Formula; Symmetry; Case; Theory; Remark; Result
Rh; Fm-3m; kink in a step parallel to the [011] direction on the (100) facet, 11-fold coordinated Rh site (neighbors within 3.20 Å) on vicinal (11 -2 1) with 9.8 Å wide terraces and a kink–kink distance of 8.0 Å, no reconstruction; GGA-PBEsol; -; "z − z_bulk (z along the outward normal of the vicinal surface) 0.02 angstrom; average relative bond-length change Δd/d_bulk -0.7 %; occupied d-band center relative to the Fermi level -3.00 eV"
BeTe(100) surface; F-43m; outermost Te on the Be-ended face, 19.8 Å slab, 1×1 cell, relaxed, cleaved between atomic planes 1.42 Å apart, other face Te-ended; r²SCAN; "the clean faces are a reconstruction, which may need heat to form; may depend on the slab's thickness"; "outward displacement from the ideal bulk position 0.22 angstrom; displacement parallel to the surface from the ideal bulk site 0.09 angstrom; net Bader charge -1.73 e; d_min(Te-Be) 2.432 angstrom"